HSE06@PBE gives ordered Sn0.5Ge0.5O (space group Cmc2_1, No. 36) a calculated smallest direct gap of 2.927 eV. DFT-PBEsol gives Zr5CN4 (space group R-3m, No. 166) (at p = 4 GPa) a density of states within about 0.2 eV of the Fermi level of 0.321 states/eV per atom. DFT-PBE gives ZnGa2S4 (zinc thiogallate) (space group I-4, No. 82) (using the CdGa2S4 cell parameters) a mean distance to the nearest neighbour of 2.355 Å and a mean distance from the Zn site to its 4 nearest neighbours of 2.423 Å. DFT-PBEsol predicts that PbSiGe2 (space group R3m, No. 160) has a formation energy of 0.2 eV/atom. PBE+U predicts that Gd3ZnAlS7 (space group P6_3, No. 173) has a formation energy of -1.9 eV/atom. DFT (LDA) predicts that TiSi3O8 (space group R-3m) has a mean electron effective mass of 3.71 m_e. DFT-PBEsol predicts that MnAl3 (space group Pm-3m, No. 221) has a bulk modulus of 119 GPa. DFT-PBEsol predicts that ordered Ba0.5Ca0.5NbO3 (space group P4/mmm, No. 123) (+1.5% biaxial strain parallel to (110)) has a volume of 13 Å³/atom. HSE06@PBE predicts that CdGe2Br6 (space group P-3m1, No. 164) has a calculated band gap of 3.0 eV. DFT-PBEsol gives SnCu3Hf4O12 (space group Im-3, No. 204) a volume of 12 Å³/atom. DFT-PBE gives LiPd2FeO4 (space group C2/m, No. 12) (+2% biaxial strain parallel to (010)) a density of states within about 0.2 eV of the Fermi level of 0.467 states/eV per atom, a spin polarisation near the Fermi level of -21.97 %, a largest spin moment on one atom of 1.946 μB, an energy relative to the unstrained cell of 8.427 meV/atom and a mean in-plane stress, positive in tension of 6.456 GPa. LDA (VWN) predicts that Si2CGe (space group P-4m2) (+2% biaxial strain in the (001) plane, other dimensions held) has a density of states within about 0.2 eV of the Fermi level of 0.168 states/eV per atom. DFT-PBEsol predicts that Mg2TiGeO6 (space group R3, No. 146) (+1% biaxial strain parallel to (0001)) has a lattice constant a of 5.067 Å, a lattice constant c of 13.67 Å, a density of 4.344 g/cm³, a mean distance to the nearest neighbour of 1.912 Å, a shortest distance from Ge to its first shell of neighbours of 1.862 Å and a longest distance from Ge to its first shell of neighbours of 1.999 Å. r²SCAN+rVV10 gives ZrS2 (zirconium disulfide) (space group P-3m1, No. 164) an elastic constant C33 of 36.98 GPa, an elastic constant C44 of 10.07 GPa and a Poisson's ratio (Hill average) of 0.221. DFT-PBE gives a sheet of LaYTe6 a calculated band gap of 0.0 eV. DFT-r2SCAN predicts that Ta2F (space group Fmmm, No. 69) has a formation energy of -0.9 eV/atom.